When WCl6 on a (2×2)-O overlayer at fcc hollows on Ir(111), θ_O = 1/4 ML (adsorbed without dissociation, 0.98/nm²) is calculated with r²SCAN+rVV10 (remark: partly dissociated, with a bond stretched by over 18%; at best metastable, as a reacted form is lower in r2SCAN+rVV10), the shortest adsorbate–surface Cl–Ir distance is 2.40 Å and the largest change in W–Cl bond distance upon adsorption is 0.471 Å.